Simulation summary

| formula | symmetry | system | theory | remark | magnetic moment per atom [μB/atom] |
|---|---|---|---|---|---|
| paramontroseite vanadium(IV) oxide | Pnma | biaxially strained by -2.4% in the (010) plane | HSE12s | - | 0.33 |
| OsHCl6 | C2/m | at 2 GPa | HSE06+D3(BJ) | - | 0.00 |
| PbMoF<sub>6</sub> | R-3 | - | r2SCAN | doubtful: it relaxed to a cell whose proportions differ from the given one's by over 8% | 0.25 |
| Ge<sub>2</sub>MnSe<sub>4</sub> | R-3m | - | rVV10 | - | 0.44 |